Calculated properties

With PBE0, we obtain for TiSi2GeO8 (P-1, no. 2) (in the unit cell of SnSi2GeO8) a computed smallest direct gap of 4.077 eV.

With GGA-PBE, we obtain for Pb2TiSnO6 (Fm-3m, no. 225) (+1% strain applied along the [001] axis) a volume of 13.3 Å³ per atom.

With PET-OMat-S+D3(BJ) (machine-learned potential), we obtain for Al8Te4Se3S (P3m1, no. 156) an elastic constant C44 of 8.40 GPa and a Poisson's ratio (Hill average) of 0.248.

Calculations on LaNi2Zn (P63/mmc, no. 194) with GGA-PBEsol yield a volume of 15.7 Å³ per atom.

Calculations on MgZn3O4 (Cm) (-3% biaxial strain in the (100) plane) with GGA-PBE yield a lattice constant a of 22.30 Å, a lattice constant b of 3.193 Å, a lattice constant c of 5.506 Å, a density of 4.971 g/cm³, a mean distance to the nearest neighbour of 1.970 Å and a shortest distance from O to its first shell of neighbours of 1.953 Å.

Calculations on Ca3HfTiO7 (I4mm, no. 107) with GGA-PBEsol yield a hole mass (harmonic mean over directions) of 1.326 m_e.

With SevenNet-0 (machine-learned potential), we obtain for Cd3In2GeO8 (Cm, no. 8) (under biaxial strain of +2.25% in the (001) plane) an energy relative to the unstrained cell of 4.574 meV/atom and a mean in-plane stress, positive in tension of 1.983 GPa.

Calculations on ordered Mg0.5Zn0.5O (P3m1, no. 156) (under biaxial strain of -1% in the (10-10) plane) with GGA-PBEsol (remark: without LO-TO splitting) yield a highest zone-center phonon of 651 cm⁻¹.